We ran r2SCAN+rVV10 on the reaction O-H* + Ir(MeCp)(chd) → O-Ir(MeCp)(chd·H)* (Ir(MeCp)(chd) = (1,3-cyclohexadiene)(methylcyclopentadienyl)iridium) on a-SiO2 (4.1 OH/nm²) (supercell area of 1.45 nm²) (remark: one patch of a glass that a learned potential made; the slab has a lower form) and found that its H–C bond length of the newly formed bond in the product is 1.09 angstrom and its Ir–O bond length of the newly formed bond in the product is 2.11 angstrom. We ran r2SCAN+rVV10 on dicarbonyl(methylcyclopentadienyl)(nitrosyl)molybdenum adsorbed on a full inhibitor layer of aniline (bound by aniline → C6H6N* + ½ H2; 4.5 per nm²), less one molecule per cell, on clean TiN(100) surface (supercell area of 1.78 nm²) (remark: its electronic state is in doubt) and found that its closest O···H contact, O of the molecule to H of an inhibitor is 2.51 angstrom, its elevation of the precursor's Mo above the highest non-hydrogen atom of the undisturbed layer is 2.2 angstrom and its sum of the Bader net atomic charges over the adsorbed molecule is -0.03 e. We ran ωB97M-V//r2SCAN+rVV10 on Ge2H6 adsorbed on a-HfO2 (6.7 OH/nm²) (supercell area of 1.19 nm²) (remark: not checked against measurements; one patch of a glass that a learned potential made) and found that its molecular ΔE_ads (negative for binding) is -0.68 eV. When the reaction Hf(NMe2)4 → C8H23HfN4* + H* (by C-H scission; Hf(NMe2)4 = tetrakis(dimethylamido)hafnium) at a full inhibitor layer of butyltrihydroxysilane (bound by Si(nBu)(OH)3 → SiC4H11O3* + ½ H2; 5.1 per nm²) on bare Ru(0001) (1.57 nm² cell, gas at 10 Pa) is calculated with transition-state theory on r2SCAN+rVV10 (remark: not checked against measurements; from a constrained structure, not a true saddle; the final products' energy is unknown; with estimated vibrations), the log10 of the site-normalized net reaction rate in s⁻¹ at 150 °C, with competing channels neglected is -73.7, the log10 of the site-normalized net reaction rate in s⁻¹ at 250 °C, with competing channels neglected is -60.9 and the log10 of the site-normalized net reaction rate in s⁻¹ at 350 °C, with competing channels neglected is -52.2. When the reaction SiH2(NEt2)2 → SiH(NEt2)2* + H* (SiH2(NEt2)2 = bis(diethylamino)silane) at a full inhibitor layer of aniline (bound by aniline → C6H6N* + ½ H2; 2.7 per nm²) on clean W(110) surface (lateral cell area 1.48 nm², under 10 Pa of gas) is calculated with transition-state theory on optB88-vdW//r2SCAN+rVV10 (remark: not checked against measurements; from a constrained structure, not a true saddle; the top may be a constrained point on the way into the layer; with estimated vibrations), the Arrhenius activation energy of the surface reaction starting from the adsorbed state at 250 °C is 0.63 eV, the log10 of the forward rate constant from the adsorbed state (s⁻¹) at 250 °C is 6.2, the log10(k_rev/s⁻¹) at 250 °C is 10.5 and the log10 of the reactive uptake coefficient at 250 °C is -3.9.